Simulation summary

At the RPBE//r2SCAN+rVV10 level, the ligand transfer F* + CH3COCl → Cl* + CH3COF, which hands Cl to a top Zn atom (originally bonded to 4 F and 1 O) on fluorinated (10-10)-oriented wurtzite ZnO, fluorine areal density 11.9×10¹⁴ cm⁻² (surface area of 1.34 nm² per cell) (remark: r2SCAN+rVV10 missed its lab check on barriers; a higher saddle may lie on the way; a more strongly bound state lies off this path; the barrier may be largely the molecule's release from another site; the surface is metastable, as it has a lower form) shows an overall activation barrier including product desorption (maximum energy increase from any state to a subsequent one) of 1.16 eV. At the rev-vdW-DF2 level, N penetration into stepped Ru(10-15) (1.0 N/nm², most stable surface site → most stable subsurface site within the top 2.15 Å) (remark: this method missed its lab check) shows an overall barrier height excluding zero-point energy of 1.68 eV, a zero-point energy correction to the barrier of -0.01 eV and a kinetic prefactor (300 °C) of 7e+12 s⁻¹. According to HSE06-D3(BJ)//r2SCAN+rVV10, the reaction O-H* + SiMe3(OMe) → O-SiMe3* + MeOH (first ligand exchange) on (0001)-oriented α-Al2O3 with a hydroxylated surface, 15.3 bridge-bonded OH per nm² (A = 1.37 nm² per surface cell) (remark: r2SCAN+rVV10 missed its lab check on barriers; the path ends above the lowest product, and the step's own rise may be far lower) has an effective energy barrier including the desorption step (largest climb from any state to any later state) of 2.24 eV. At the BEEF-vdW on rescaled rev-vdW-DF2 geometries level, outward diffusion of F at the Mo(111) surface (the most weakly bound atom of an adsorbed layer of 5.8 F atoms/nm² (3 per cell), with the others left on the surface, from its most stable site up to 2.15 Å deep to that on the surface) (remark: not checked against measurements; a lower route may have been missed) shows an overall barrier height excluding zero-point energy of 0.21 eV. According to ωB97M-V//r2SCAN+rVV10, the reaction O-Zr(NEtMe)3* + NH3 → O-Zr(NH2)(NEtMe)2* + HNEtMe (co-reactant's ligand exchange; following O-H* + Zr(NEtMe)4 → O-Zr(NEtMe)3* + HNEtMe; the grafted Zr is bonded to one O and one OH of the surface) on hydroxylated α-cristobalite SiO2(101) with 4.9 single silanols per nm² (A = 1.63 nm² per surface cell) (remark: r2SCAN+rVV10 missed its lab check on barriers; a lower path may exist; the path ends above the lowest product, and the step's own rise may be far lower) has an effective energy barrier including the desorption step (largest climb from any state to any later state) of 1.30 eV. At the r2SCAN+rVV10 on rescaled rev-vdW-DF2 geometries level, F in-diffusion at θ-CuAl2(001) (Al termination) (1.4 F nm⁻², initial state: lowest-energy site ≤ 2.15 Å deep, final state: lowest-energy site 2.15–5 Å deep) (remark: not checked against measurements) shows an overall barrier height excluding zero-point energy of 0.53 eV. According to RPBE//r2SCAN+rVV10, the reaction O-H* + O-Sn(NMe2)3* → (O)2Sn(NMe2)2* + HNMe2 (later ligand exchange; following O-H* + Sn(NMe2)4 → O-Sn(NMe2)3* + HNMe2; the grafted Sn is bonded to two O of the surface) on amorphous InGaZnO4 surface with an OH density of 6.9 nm⁻² (A = 1.16 nm² per surface cell) (remark: r2SCAN+rVV10 missed its lab check on barriers; one patch of a glass that a learned potential made; other bonds change too; the path ends above the lowest product, and the step's own rise may be far lower) has an effective energy barrier including the desorption step (largest climb from any state to any later state) of 1.06 eV. At the rev-vdW-DF2 level, H penetration into stepped Rh(211) (most weakly bound atom of a 15.5 atoms/nm² H adlayer (11 per cell), the rest remaining adsorbed, from its most stable subsurface site within 2.15 Å of the surface to its most stable site at a depth of 2.15–4.3 Å) (remark: not checked against measurements) shows an overall barrier height excluding zero-point energy of 0.44 eV, a zero-point energy correction to the barrier of 0.07 eV and a kinetic prefactor (300 °C) of 6.5e+12 s⁻¹. According to RPBE on rescaled rev-vdW-DF2 geometries, penetration of atomic fluorine into the aluminum-terminated (100) surface of NiAl (most weakly bound F adatom at a coverage of 4.5 atoms/nm² (3 per cell), the rest remaining adsorbed, from its most stable surface site to its most stable subsurface site within 2.15 Å of the surface) (remark: not checked against measurements; metastable, as a structure with another adatom moved lies lower; the saddle leads to a state with another adatom moved) has an overall barrier height excluding zero-point energy of 4.66 eV.